First-principles data

crystal & symmetry & functional & bulk modulus [GPa] \\
\hline
ordered Zn$_{0.5}$Cd$_{0.5}$Se$_{0.25}$Te$_{0.75}$ & R3m & DFT (PBE) & 41 \\